Crystal	System	Functional	Remark	O 1s binding energy shift in the initial-state approximation, relative to the O mean in the pristine film [eV]	Initial-state O 1s core-level binding energy shift relative to the same atom in the defect-free structure [eV]
amorphous In-Zn oxide (In:Zn = 2:1)	O atom (neighbours Zn at 1.92 Å (which has 4 O), In at 2.04 Å (5 O), In at 2.13 Å (6 O); 3.05 Å from the defect) at an O vacancy holding one H (charge -1; as H on metal; the missing O was bonded to 3 In and 1 Zn; nearest metals In at 1.8 Å, In at 2.3 Å, Zn at 2.7 Å, In at 3.7 Å and In at 3.8 Å)	DFT (r2SCAN)	not checked against measurements; a learned potential made the glass; it may ionize in a larger cell; metals trap two of the electrons, and in HSE06 such forms are almost never as stable as charge +1; without the cell's charged background, about 0.2 eV higher per unit of positive charge; with the core hole its sign may differ	-1.01	-0.82